Calculated properties

cubic indium arsenide (F$\bar{4}$3m), F incorporated on the As sublattice, zero net charge, vacancy-interstitial-type complex with fluorine off-center, concentration 1x10^20 cm^-3
functional: HSE06 (partly with r²SCAN force constants) + T-matrix and Boltzmann transport
remark: the same calculation in r2SCAN missed its lab check; rough, as a distortion around the defect is nearly unstable
mean phonon-defect scattering rate τ⁻¹ at a frequency of 0.5 THz: 0.46 ns⁻¹
mean phonon-defect scattering rate τ⁻¹ at a frequency of 1 THz: 22 ns⁻¹
mean phonon-defect scattering rate τ⁻¹ at a frequency of 1.5 THz: 55 ns⁻¹
mean phonon-defect scattering rate τ⁻¹ at a frequency of 2 THz: 77 ns⁻¹

zincblende gallium phosphide, Cu incorporated on the Ga sublattice, charge -2, defect conc. 1E20 cm-3, w/o free-carrier scattering
functional: HSE06 (partly with r²SCAN force constants) + T-matrix and Boltzmann transport
remark: the same calculation in r2SCAN missed its lab check on dopants that give free carriers; the defect's scattering is probably a little low; the change in the bonds probably reaches beyond the atoms calculated
mean phonon-defect scattering rate τ⁻¹ at a frequency of 0.5 THz: 0.0038 ns⁻¹
mean phonon-defect scattering rate τ⁻¹ at a frequency of 1 THz: 0.062 ns⁻¹
mean phonon-defect scattering rate τ⁻¹ at a frequency of 1.5 THz: 0.37 ns⁻¹
mean phonon-defect scattering rate τ⁻¹ at a frequency of 2 THz: 1.7 ns⁻¹
mean phonon-defect scattering rate τ⁻¹ at a frequency of 3 THz: 19 ns⁻¹

cubic indium phosphide (F$\bar{4}$3m), Ge incorporated on the In sublattice, charge +1, defect conc. 1E20 cm-3, w/o free-carrier scattering
functional: HSE06 (partly with r²SCAN force constants) + T-matrix and Boltzmann transport
remark: the same calculation in r2SCAN missed its lab check on dopants that give free carriers; the defect's scattering is probably a little low
mean phonon-defect scattering rate τ⁻¹ at a frequency of 0.5 THz: 0.015 ns⁻¹
mean phonon-defect scattering rate τ⁻¹ at a frequency of 1 THz: 0.34 ns⁻¹
mean phonon-defect scattering rate τ⁻¹ at a frequency of 1.5 THz: 3.6 ns⁻¹
mean phonon-defect scattering rate τ⁻¹ at a frequency of 2 THz: 20 ns⁻¹
mean phonon-defect scattering rate τ⁻¹ at a frequency of 3 THz: 70 ns⁻¹

indium gallium zinc oxide (ZnInGaO$_4$) (R3m), Al incorporated on the Ga sublattice, ordered host, 1×10²⁰ defects per cm³ in charge state 0
functional: r²SCAN + T-matrix and Boltzmann transport
remark: this method missed its lab check; the real, disordered material conducts heat much less well
mean phonon-defect scattering rate τ⁻¹ at a frequency of 0.5 THz: 0.0029 ns⁻¹
mean phonon-defect scattering rate τ⁻¹ at a frequency of 1 THz: 0.045 ns⁻¹
mean phonon-defect scattering rate τ⁻¹ at a frequency of 1.5 THz: 0.24 ns⁻¹
mean phonon-defect scattering rate τ⁻¹ at a frequency of 2 THz: 0.77 ns⁻¹
mean phonon-defect scattering rate τ⁻¹ at a frequency of 3 THz: 6.8 ns⁻¹
mean phonon-defect scattering rate τ⁻¹ at a frequency of 4 THz: 4.8 ns⁻¹